Computed values

1. Sb$_2$STe$_2$ (space group R3m), bromine-for-sulfur substitution ($\mathrm{Br_{S}}$), 1 out of 7: LDA calculated widest band gap in the vicinity of the Fermi level 0.429 eV, calculated ε(lowest unoccupied) − ε(highest occupied) 0.000 eV
2. r-BN, two-dimensional crystal, N = 4 layers: rev-vdW-DF2 cleavage energy E$_{cl}$ 0.41 J m⁻²
3. (0001)-oriented 4H hexagonal Ag surface, 11.7 Å slab: r2SCAN DOS within ~0.2 eV of E$_F$ 0.278 states/eV per atom
4. ilmenite-type MgSnO3 (space group R-3), (0001) surface, 14.1 Å film: HSE06@PBE IP 7.44 eV
5. (11-20)-oriented alpha-LiAlO$_2$ surface, 5.7 Å slab: PBE+D3(BJ) IP 5.99 eV
6. Zr$_2$Sn$_2$S$_5$Se$_3$ (space group Pm), two-dimensional crystal, N = 2 layers: PET-OMAD-S+D3(BJ) (machine-learned potential) cleavage energy E$_{cl}$ 0.61 J m⁻²
7. InGaSb2 (space group P3m1), (11-20) surface, 4.5 Å film: r2SCAN+D4 IP 5.27 eV
8. Pb$_4$Sn$_4$S$_4$Te$_3$Se (space group R3m): PBE maximum phonon frequency at Γ (simulation cell) 167.9 1/cm, ΔH$_{mix}$ relative to PbSnSSe (R3m) and PbSnSTe (R3m) 5.215 meV atom⁻¹
9. Co2Ir2C (space group P4/mmm): r2SCAN magnetization M 1.04 μB/atom
10. (100)-oriented Ga$_3$As$_2$Sb surface (space group Imm2), 8.3 Å slab: PBE electron affinity (EA) 3.75 eV
11. Ru, thin film exposing the (111) face, approximately 11 Å thick, with Au on the outermost Ru sites: PBEsol ⟨d$_{NN}$⟩ 2.632 Å, vertical distance between the top and bottom atoms 9.125 Å, substituent–host NN distance in the slab 2.897 Å
12. Ga2NP (space group R3m), (11-20) surface, 5.3 Å film: PBEsol ⟨d$_{NN}$⟩ 2.008 Å, distance between the top and bottom atomic planes of the slab 4.334 Å, smallest interatomic separation 1.861 Å